First-principles data

According to r2SCAN+rVV10, Y3ThIrBr5 in Cm has a calculated E_g of 0.00 eV.

According to DD-r2SCANH, NaAlO2 in Pna21 has a calculated E_g of 8.12 eV.

According to r²SCAN, HfZrSn in I4/mmm has a calculated E_g of 0.00 eV.

At the HSE06+D3 level, In3AsSe2S in Cm shows a calculated E_g of 1.47 eV.